First-principles data

BaLaAlHfO₆ (F4̄3m); r²SCAN; net spin moment: 0.00 μB per atom
RbZnAlF₆ (Pnma); r2SCAN+rVV10; net spin moment: 0.00 μB per atom
PdHg₂ (P4/mmm); r²SCAN; net spin moment: 0.00 μB per atom
Ti2MoN4 (Cmmm); r²SCAN; net spin moment: 0.00 μB per atom
La₄₇HfAl₁₆ (I4/mmm); r²SCAN; net spin moment: 0.00 μB per atom
MnPt₄ (R3̄m); r²SCAN; net spin moment: 0.00 μB per atom
Sc₃Ti₄WN₈ (Cm); r²SCAN; net spin moment: 0.00 μB per atom
VRe₃N₂ (P6̄m2); r²SCAN; net spin moment: 0.00 μB per atom